Calculated properties

Q: What does r²SCAN give for Ta$_{5}$Si$_{3}$B [P6$_{3}$/mcm]?
A: The crystal density is 12.69 g/cm3, the energy above the convex hull of competing phases is 10 meV atom⁻¹, the atomisation energy per atom is 7.34 eV per atom and the total DOS at the Fermi energy is 0.39 per eV per atom.